First-principles data

Formula; Symmetry; System; Functional; Remark; Result
Tl2TeO3; P21/c; -; DD-r2SCANH with spin-orbit coupling; -; smallest vertical gap relative to the band gap Eg, both from DD-r2SCANH 0.03 eV
Al8Fe4Y; I4/mmm; -; DFT (PBE); -; "ρ_calc 4.61 g/cm3; E_hull (compound itself excluded from the hull) -33 meV atom⁻¹; cohesive energy per atom 4.38 eV per atom; DOS(EF) 0.47 per eV per atom"
SrCuO3; Pm-3m; -; r2SCAN meta-GGA; the magnetic order is undecided; "largest local moment 0.12 Bohr magnetons; magnetization 0.07 T; magnitude of the spin polarization at the Fermi level 48 %; FM stabilisation energy against the most favourable competing order 2.2 meV per magnetic atom"
F6VZr; Fm-3m; transition: Néel; r2SCAN linear response; -; linear-response Curie–Weiss temperature ΘCW -32 K